| compound | symmetry | system | method | remark | bulk modulus B$_{0}$ [GPa] |
|---|---|---|---|---|---|
| S1 Se1 Sn4 Te2 | No. 12 | - | SevenNet-0 (machine-learned potential) | - | 39 |
| S2 Se1 Te1 Zn4 | No. 39 | - | Stillinger-Weber (force field) | - | 86 |
| Cd2 Hg5 S4 Se3 | No. 160 | - | Stillinger-Weber (force field) | - | 60 |
| Co4 Nb1 Ru2 Ta1 | No. 25 | - | MACE-MPA-0 (machine-learned potential) | - | 246 |
| Hg1 Te3 Zn2 | No. 44 | - | SG4 | - | 47 |
| Nb3 Ta4 | No. 139 | - | PET-OMat-S (machine-learned potential) | - | 179 |
| Al1 Ba1 Ir1 O6 | No. 163 | - | SevenNet-l3i5 (machine-learned potential) | - | 81 |
| Rb3 Si1 Te3 | No. 12 | - | PBEsol | - | 14 |
| Sr4CuAuSb2 | P4/mmm | on the lattice of Sr4CuAuBi2 | r2SCAN | - | 34 |
| Sr2Ag2SeTeF2 | Cm | - | PBEsol | - | 56 |
| Co6 Ta1 W1 | No. 25 | - | PET-OMat-S (machine-learned potential) | - | 237 |
| Ge1 In1 Ti2 | No. 123 | - | r2SCAN | - | 115 |
| Mn1 Se1 | No. 194 | - | SOGGA | not the ground state | 48 |
| Mg4Ta2Pd3Pt3 | P4/mmm | - | optPBE-vdW | - | 132 |
| MnTiSb2 | P-3m1 | on the lattice of MnHfSb2 | PBEsol | - | 61 |
| Mo2SSe3 | P3m1 | - | rev-vdW-DF2 | - | 52 |
| Ag1 Fe2 La2 | No. 65 | - | MACE-MPA-0 (machine-learned potential) | - | 47 |
| Ag1 Pd2 Sn1 | No. 123 | - | PBEsol | - | 146 |
| Li1 Na1 O6 Sn1 Te1 | No. 146 | - | SevenNet-l3i5 (machine-learned potential) | - | 44 |
| Ag3 In1 Sn2 | No. 191 | - | MACE-MPA-0 (machine-learned potential) | - | 47 |
| Co3 Pd8 | No. 12 | - | SevenNet-l3i5 (machine-learned potential) | - | 177 |
| Co8 Ga4 Mn3 Ti1 | No. 221 | - | SevenNet-0 (machine-learned potential) | - | 163 |
| Sr3LaAg4 | R-3m | - | PET-OMAD-S (machine-learned potential) | - | 36 |
| Co3 Ni4 Pt3 | No. 156 | - | EAM (force field) | - | 186 |